At the HSE06 level, beryllium- and silicon-codoped wurtzite AlN, with 8.33% and 8.33% of cation sites occupied, respectively (zero stress, one Al₄₀Be₄Si₄N₄₈ special quasirandom structure (SQS)) (remark: not checked against measurements) shows a lattice constant a of 3.072 angstrom and a cell parameter c of 4.917 angstrom.